First-principles data

LaNi4Ga6 in P-6m2 by DFT-PBEsol -> mean density of states in a window of roughly ±0.4 eV centred on EF 0.433 states/eV per atom, frequency of the highest optical mode at Γ in the computed cell 236.4 cm^-1
Au2Ag3In2 in C2/m, Cu substituting for Ag (next to 5 Ag, 4 Au and 3 In), 1 in 12 by DFT-PBEsol -> mean density of states in a window of roughly ±0.4 eV centred on EF 0.268 states/eV per atom
MnAu2Al in P4/mmm, rhenium replacing manganese, 1 in 8 by DFT-r2SCAN (remark: not the ground state; doubtful) -> mean density of states in a window of roughly ±0.4 eV centred on EF 0.396 states/eV per atom, spin polarization around the Fermi energy -26.23 %, cell spin magnetic moment 28.44 μ_B, maximum local spin moment 4.290 μ_B
In7Te in Fm-3m, neutral nitrogen interstitial, 32-atom cell by DFT-HSE06 -> mean density of states in a window of roughly ±0.4 eV centred on EF 0.404 states/eV per atom